HSE06 (partly with r²SCAN force constants) + T-matrix and Boltzmann transport gives Rh on C's site in 4H-SiC (P63mc) (4H polytype, quasi-cubic (k) C site, charge +1, no free-carrier scattering, 1e20 defects/cm³) (remark: the same calculation in r2SCAN missed its lab check on dopants that give free carriers; the defect's scattering is probably a little low; from a small supercell, whose images affect the defect strongly) a phonon thermal conductivity normal to the c-axis at 300 K of 150 W m-1 K-1 and a c-axis lattice thermal conductivity κ<sub>L</sub> at 300 K of 132 W m-1 K-1. PBEsol (partly with r²SCAN force constants) + T-matrix and Boltzmann transport predicts that a substitutional Ni atom in cubic diamond (carbon) (charge -1, 3 unpaired electrons, no free-carrier scattering, 1e20 defects/cm³) (remark: the same calculation in r2SCAN missed its lab check on dopants that give free carriers; leaves out scattering by the defect's spin or reorientation; from a small supercell, whose images affect the defect strongly) has a LTC at 300 K with the defect modelled solely by its mass difference ΔM of 667 W m-1 K-1 and a lattice thermal conductivity at 300 K with defect scattering from force-constant changes only of 972 W m-1 K-1.